First-principles data

Q: What does r2SCAN give for CsKBrI in R3m, no. 160 (+2% uniaxial deformation along [0001])?
A: The static εr is 5.2.

Q: What does SevenNet-l3i5 (machine-learned potential) give for MgAgSeSO6 in Cm?
A: The enthalpy of formation is -1.18 eV atom⁻¹.

Q: What does PBEsol give for rock-salt SrSe (-3.6% biaxial strain parallel to (001))?
A: The theoretical electronic band gap is 1.83 eV.
When unstrained SrSe (NaCl structure, Fm-3m) is measured, the band gap is 3.81 eV (2 K, indirect, X-Gamma).

Q: What does PBEsol give for TiW2 in I4/mmm, no. 139?
A: The density of states N(E) averaged over approximately EF ± 0.2 eV is 0.961 states/eV per atom, the average electron speed at the Fermi level is 4.407 10⁵ m/s, the free-carrier plasma energy averaged over all directions is 6.429 eV, the bare in-plane plasma frequency ωp,ab is 7.148 eV, the intraband plasma energy for polarisation parallel to the c axis is 4.670 eV and the direction-averaged ρλ is 6.614 10⁻¹⁶ Ω m².

Task: estimate the AM05 result for ZrHf2Ru3 in P4/mmm, no. 123.
Answer: average volume per atom 16.6 Å3/atom

Task: estimate the SevenNet-l3i5 (machine-learned potential) result for CaPdO3 in P6322.
Answer: polycrystalline shear modulus in the Voigt-Reuss-Hill approximation 43.22 GPa, modulus of elasticity (Hill average) 112.4 GPa, elastic stiffness constant C11 120.4 GPa, elastic stiffness constant C12 58.04 GPa, elastic stiffness constant C13 61.94 GPa and elastic stiffness constant C33 301.5 GPa

Task: estimate the MACE-MPA-0 (machine-learned potential) result for Cr3WCu4Al4 in I4mm, no. 107.
Answer: polycrystalline shear wave velocity 3.167 km/s and θD from the mean sound velocity 447.3 K

Task: estimate the r²SCANh result for MgI2 in P63mc, no. 186.
Answer: theoretical minimum direct band gap 5.023 eV

Q: What does r²SCAN+SOC give for Zn3Se2Te in P3m1, no. 156?
A: The conduction-band effective mass is 0.12 m_e.

Task: estimate the vdW-DF3-opt2 result for CrF6 in R-3, no. 148 (pressure: 4 GPa).
Answer: average volume per atom 10.9 Å3/atom

Q: What does LDA give for NbGa in Cmcm, no. 63 (-1% biaxial strain parallel to (010))?
A: The theoretical electronic band gap is 0.00 eV.

Task: estimate the r²SCAN+D3(BJ) result for K2MgH3F in Immm (+1% biaxial strain in the (001) plane) (remark: without LO-TO splitting).
Answer: ω_max(Γ) 1222 1/cm

Task: estimate the PET-MAD-S 1.6+D3(BJ) (machine-learned potential) result for PoO2 in Fm-3m, no. 225 (+3% biaxial strain parallel to (001)).
Answer: strain energy 27.11 meV atom⁻¹ and ⟨σ∥⟩ (tension positive) 10.62 GPa

Q: What does HSE06 give for ScTiW4 in F-43m, no. 216?
A: The density of states N(E) averaged over approximately EF ± 0.2 eV is 0.640 states/eV per atom.

Q: What does PET-OMat-S (machine-learned potential) give for TiPtZn in P4mm, no. 99?
A: The lowest zone-center optical phonon frequency (negative if imaginary) is 60.66 1/cm.

Q: What does PBEsol give for Cu4Si in Cmmm, no. 65?
A: The enthalpy of formation is 0.03 eV atom⁻¹.